Computed values

[PBEsol] L10 NiFe [P4/mmm], (110) surface, 8.9 Å film: net moment = 1.71 μB per atom
[EAM (force field)] Ta₃WMo₂ [#38]: bulk modulus = 235 GPa
[LDA] La2CdSi [Amm2]: density of states within about 0.2 eV of the Fermi level = 1.075 states/eV per atom, mean Fermi velocity = 2.151 10⁵ m/s
[PBE+D3(BJ)] Nb₄Sn₄S₁₁ClSe₄ [#156] (remark: doubtful): density of states within about 0.4 eV of the Fermi level = 0.359 states/eV per atom
[HSE06@PBE] PbSnBr₄ [#12], sheet, 2L: calculated band gap = 2.96 eV
[PBEsol] MnZnO2 [P-6m2], (11-20) surface, 5.3 Å film (remark: not the ground state): mean distance to the nearest neighbour = 1.990 Å, distance between the film's outermost nuclei = 3.499 Å, shortest distance between two atoms = 1.955 Å
[PET-OMat-S (machine-learned potential)] ordered YSc₁.₅Al₀.₅N₃ [#12]: volume = 12.2 Å³ per atom
[LDA] 2H-silicon carbide [#186], point defect In_{Si}, site fraction 1/18 (remark: doubtful): net spin moment of the cell = 0.000 μB, largest spin moment on one atom = 0.000 μB